DFT results

Task: estimate the r2SCAN meta-GGA result for orthorhombic Mg5Ga6 (space group No. 65).
Answer: bulk modulus B0 53 GPa

Q: What does r2SCAN meta-GGA give for the (11-26) surface of Ti3W13 (space group R-3m)?
A: The workfunction is 4.28 eV.